Simulation summary

Calculations on LiAuS [Fddd] (at 300 K) with r2SCAN yield a cubic forces at classical thermal displacements percent of harmonic of 25, a four phonon percent of heat carrying phonons scattering of 22 and a tunnelling percent of conductivity of 12.
Calculations on Mn3Ni2 [P4/mmm] with r2SCAN yield a volume of 12.9 Å³/atom.
Calculations on BiCu3S4 [I-42m] with r2SCAN yield a vibrational free energy (50 K) of 32 meV/atom, a vibrational free energy (100 K) of 27 meV/atom, a vibrational free energy (200 K) of 7 meV/atom, a vibrational free energy (298 K) of -24 meV/atom, a vibrational free energy (600 K) of -161 meV/atom and a vibrational free energy (1000 K) of -402 meV/atom.
Calculations on electrons in orthorhombic YF3 [Pnma] with r²SCAN+SOC yield a Seebeck coefficient at 600 K (doping 1e+18 per cm³) of -792 μV/K, a Seebeck coefficient at 600 K (doping 1e+19 per cm³) of -594 μV/K, a Seebeck coefficient at 600 K (doping 1e+20 per cm³) of -396 μV/K and a Seebeck coefficient at 600 K (doping 1e+21 per cm³) of -200 μV/K.
With r2SCAN, we obtain for CoPSe (cobalt phosphoselenide) [Pbca] a calculated band gap of 0.86 eV.
With r2SCAN, we obtain for In2Si2O7 (indium disilicate) [Fd-3m] a mean linear thermal expansion (1000 K) of 9.8 ppm/K and a mean linear thermal expansion (1300 K) of 9.9 ppm/K.
With r2SCAN, we obtain for FeB-type titanium monosilicide [Pnma] a rms displacement along one axis at 298 K (Ti) of 0.061 Å and a rms displacement along one axis at 298 K (Si) of 0.062 Å.
Calculations on ZrGeTeSe3 [Cmc21] (300 K) with r²SCAN+rVV10 yield a median speed (heat carriers along the best direction) of 1.7 km/s and a median lifetime (heat carriers along the best direction) of 21 ps.
Calculations on Ba3CoSb2O9 [P63/mmc] (600 K) with r²SCAN+U yield a median free path (heat carriers) of 2.0 nm, a median speed (heat carriers) of 2.3 km/s and a median lifetime (heat carriers) of 1.1 ps.
Calculations on VRe2O9 [Cmc21] with r²SCAN+U+rVV10 and HSE06 yield a largest longitudinal e of 0.13 C/m², a largest longitudinal d of 4.1 pC/N, a largest shear d of 7.4 pC/N, a size of hydrostatic d of 1.5 pC/N, a largest longitudinal g of 84.6 mV m/N and a largest thickness coupling k2 of 0.6 %.
With PBEsol+U, we obtain for V3OF5 [C2/m] a highest polar longitudinal frequency of 564 cm-1.
With HSE06+SOC, we obtain for p-type conduction in AgAlGeO4 [I-4] a Seebeck coefficient at 300 K (doping 1e+18 per cm³) of 768 μV/K, a Seebeck coefficient at 300 K (doping 1e+19 per cm³) of 570 μV/K, a Seebeck coefficient at 300 K (doping 1e+20 per cm³) of 373 μV/K and a Seebeck coefficient at 300 K (doping 1e+21 per cm³) of 183 μV/K.